formula, space group, system, theory, remark, formation energy E_f [eV]
Ru₃GeSi₂, #123, "neutral vacancy on the ruthenium sublattice (V_Ru) (14-fold site), 24-atom cell, from the pure elements", optB86b-vdW, doubtful: it includes the strain energy of another functional's geometry, 1.8
ZrNbB₂, #38, "neutral vacancy on the zirconium sublattice (V_Zr), 28-atom cell, from the pure elements", DFT (r2SCAN), -, 5.3
LiYS2, I41/amd, "neutral Li interstitial, 32-atom cell, from the pure elements", MS-B86bl, doubtful: it includes the strain energy of another functional's geometry, 0.5
monoclinic V₆C₅, #12, "neutral vacancy on the vanadium sublattice (v_V) (site 2 of 2), 33-atom cell, V-rich", DFT (PBEsol), -, 4.7
SrBiAs, #63, "neutral arsenic antisite on the bismuth site (As_Bi), 30-atom cell, from the pure elements", vdW-DF3-opt1, doubtful: it includes the strain energy of another functional's geometry, 0.1
Mg₅Rh₄In, #123, "neutral native magnesium interstitial (Mgᵢ), 40-atom cell, from the pure elements", DFT (r2SCAN), -, 3.0
In₄Ga₂PAs₅, #25, "neutral vacancy on the indium sublattice (V_In) (site 3 of 4), 24-atom cell, from the pure elements", PET-OMat-S+D3(BJ) (machine-learned potential), -, 3.0
K2AgVS4, C2/c, "neutral S interstitial, 32-atom cell, from the pure elements", DFT (PBEsol), doubtful: it relaxed to a cell whose proportions differ from the given one's by over 8%, 0.9
Sr2LaRh, Cm, "neutral La interstitial, 36-atom cell, from the pure elements", hybrid DFT (HSE06), doubtful: it includes the strain energy of another functional's geometry, 1.1
Zr₅ZnSb₃, #193, "neutral zinc antisite on the zirconium site (Zn_Zr) (8-fold site), 36-atom cell, from the pure elements", rMS-RPBEl, doubtful: it includes the strain energy of another functional's geometry, 2.0
Ru₆Pt, #12, "neutral carbon interstitial (Cᵢ), 35-atom cell, Ru-rich", r²SCAN+SOC, doubtful: it includes the strain energy of another functional's geometry, 0.3
CaAg₅In, #119, "neutral helium interstitial (Heᵢ), 28-atom cell, from the pure elements", r²SCAN+SOC, doubtful: it includes the strain energy of another functional's geometry, 1.6